{"formula": "CsNp2Se6", "sg": "C2/m, No. 12", "xc": "r2SCAN+rVV10", "Np 6d partial density of states at the Fermi level per eV per Np atom": 0.073, "Np 5f partial density of states at the Fermi level per eV per Np atom": 1.12, "Se 4p partial density of states at the Fermi level per eV per Se atom": 0.12}
{"formula": "YPdGe2", "sg": "Cmcm, No. 63", "xc": "r2SCAN", "small-sphere absorption in water over the 400–700 nm range [μm²/μm³]": 17, "small-sphere absorption in water over the 700–1350 nm range [μm²/μm³]": 6.2}
{"formula": "BaCuAgSb2", "sg": "P4/nmm, No. 129", "xc": "r2SCAN+rVV10", "ρλ figure of merit along the worst transport axis [×10⁻¹⁶ Ω m²]": 58.3}
{"formula": "Ba4Pd3", "sg": "R-3m, No. 166", "xc": "r2SCAN", "5p-projected electron count per Ba site in the occupied bands": 6.0, "barium 5p band centre (filled states only, Fermi level at zero) [eV]": -14.08, "4d-projected electron count per Pd site in the occupied bands": 9.7, "palladium 4d band centre (filled states only, Fermi level at zero) [eV]": -2.55}